DFT results

Within MS0, Al2BaPo4 in I422 is found to have an electron effective mass of 0.28 m_e.
Within HSE06+D3(BJ), H2InIBr4 in P1 is found to have an electron effective mass of 0.61 m_e.
Within AM05, AgYOSe in R-3m is found to have an electron effective mass of 0.31 m_e.
Within HSE06, B4PBiSb2 in R3m is found to have an electron effective mass of 0.35 m_e.
Within r²SCAN+D3(BJ), Sn2HfS5Se in P3m1 is found to have an electron effective mass of 0.51 m_e.
Al6InP6As in R3m was studied in LDA, where its electron effective mass equals 0.33 m_e.
Within mBJ, AlGa3P3N in Pm is found to have an electron effective mass of 0.25 m_e.
Within LDA, AlSc2N3 in Pmmm (remark: doubtful: the gap is so narrow that the bands may be inverted) is found to have an electron effective mass of 0.15 m_e.
GaVO4 in P2/c was studied in r2SCAN, where its electron effective mass equals 1.58 m_e.
Within r²SCAN+rVV10, MnCaCs2Br6 in P-3m1 is found to have an electron effective mass of 1.56 m_e.
Within GLLB-SC, sodium hydrogen selenide (NaHSe) in I4mm is found to have an electron effective mass of 0.38 m_e.
Within TM, half-Heusler IrNbGe is found to have an electron effective mass of 0.24 m_e.
Within r2SCAN, Sr2CaSbBr3 in P4/mmm is found to have an electron effective mass of 0.42 m_e.
Within r2SCAN, Sc5Ga3N8 in P4mm (remark: doubtful) is found to have an electron effective mass of 0.30 m_e.
HgNa2Cs2Sb2 in R-3m was studied in BLYP+D3(BJ), where its electron effective mass equals 0.31 m_e.
ordered In0.625Al0.375Sb in Cm was studied in PBEsol (remark: doubtful: the gap is so narrow that the bands may be inverted), where its electron effective mass equals 0.02 m_e.
Within r2SCAN, Sr3Li3P2Sb in P-62m is found to have an electron effective mass of 0.35 m_e.
IrPbNaH6 in F-43m was studied in LDA, where its electron effective mass equals 0.46 m_e.
Within PBEsol+D3(BJ), MgLiP in R-3m is found to have an electron effective mass of 0.31 m_e.
MgK2SiTe4 in I-4 was studied in rMGGAC, where its electron effective mass equals 0.76 m_e.
Within r2SCAN, MgPb3Se4 in R-3m is found to have an electron effective mass of 0.25 m_e.
SnBePAs in I212121 was studied in PBEsol, where its electron effective mass equals 0.30 m_e.
CdAlSiN3 in P21 was studied in HSEsol, where its electron effective mass equals 0.36 m_e.
ordered LiMg0.5Zn0.5As in P-4m2 was studied in PBEsol, where its electron effective mass equals 0.51 m_e.